Crystal; Case; Theory; Remark; Initial-state O 1s core-level shift (CLS) from the mean O binding energy in the defect-free film [eV]; Initial-state chemical shift of the O 1s XPS binding energy from the same atom's defect-free value [eV]
amorphous InGaZnO4 (cooled at 270 K/ps); "O atom (bonded to 1 Ga and 2 Zn; 3.07 Å from the defect) at interstitial H (charge +1; as a hydroxyl; nearest metals Zn at 2.6 Å, Ga at 2.7 Å, In at 2.7 Å, Zn at 2.7 Å and Zn at 2.8 Å)"; DFT-r2SCAN; "not checked against measurements; a learned potential made the glass; without the cell's charged background, about 0.2 eV higher per unit of positive charge; with the core hole its sign may differ"; -0.49; -0.08